First-principles data

When Mn2CuAgIn8 (P422) is calculated with DFT (PBEsol), the theoretical E_g is 0.00 eV.
We ran RPBE on Pd₂CsO₃ (R-3m) and found that its effective mass of electrons is 3.99 m₀.
When rock-salt GeSe is calculated with DFT (PBE), the ΔH_f is -0.28 eV atom⁻¹. Experimentally, GeSe (Pnma) has a formation enthalpy of -50.3 kJ/mol (298.15 K, fluorine combustion calorimetry).
We ran LAK on TiO₂ (Fd-3m) (biaxially strained by +1.2% in the (001) plane) and found that its effective mass of electrons is 1.05 m₀. Experimentally, unstrained TiO2 (anatase, I41/amd) has an electron mass of 1 m_e (single crystal).